Computed values

W(110) (clean surface), surface W atom (bonded to 10 W, and to Sn of the adsorbate; level with the adsorbate-free surface's top heavy atom; one of 2 alike) beside reacted SnCl4 (split into Sn (on W) and 4 × Cl (on W)), θ = 0.88 nm⁻² by r2SCAN ΔSCF on r2SCAN+rVV10 geometries (remark: its lab check passed, but had no case like this; other products may be lower) → W 4f7/2 binding energy (referenced to the Fermi level, calibrated to one measured line) 31.02 eV, ΔEB(W 4f7/2) relative to the substrate line -0.37 eV, W 4f7/2 XPS shift due to initial-state effects, measured from the substrate's own peak -0.30 eV, final-state relaxation term in BE(W 4f7/2) − BE(substrate W 4f7/2) -0.07 eV